Calculated properties

At the HSE06 hybrid DFT level, MgAl2HfO6 (R3) shows a computed direct band gap of 6.964 eV.
At the optB88-vdW level, manganese diselenide (No. 194) (remark: not the ground state) shows a net magnetization of 0.65 μ_B/atom. When MnSe2 (P-3m1) is measured, the saturation moment per atom is 1.3 μB (monolayer, film, approximate, MBE-grown on GaSe-seeded GaAs).